DFT results

reaction Ru(acac)(CO)* → Ru(acac)* + CO* on Ru(10-15), acac: acetylacetonate; harmonic transition-state theory on RPBE//rev-vdW-DF2; 200 °C forward rate constant, log10(k/s⁻¹): 10.3; 300 °C forward rate constant, log10(k/s⁻¹): 10.7; 400 °C forward rate constant, log10(k/s⁻¹): 11.0; log10 of the reverse rate constant in s⁻¹ at 300 °C, per site at unit coverages: 13.1
*BH$_{3}$ → *BH$_{2}$ + *H on Mo(110) predosed with boron to 23.2 atoms nm⁻², slab area 1.12 × 10⁻¹⁴ cm² per cell; harmonic transition-state theory on RPBE//rev-vdW-DF2; 200 °C forward rate constant, log10(k/s⁻¹): 12.6; 300 °C forward rate constant, log10(k/s⁻¹): 12.7; 400 °C forward rate constant, log10(k/s⁻¹): 12.8; base-10 logarithm of the reactive sticking coefficient at 300 °C: 0.0